At the r²SCAN level, Pb2Fe2OS2F2 in I4/mmm, no. 139 (6 GPa) (remark: without LO-TO splitting) shows a highest phonon wavenumber at q = 0 (without LO–TO splitting) of 577 cm⁻¹. At the HSE06 level, Rb2ZnBr4 in I4/mmm, no. 139 (remark: without LO-TO splitting) shows a highest phonon wavenumber at q = 0 (without LO–TO splitting) of 160 cm⁻¹.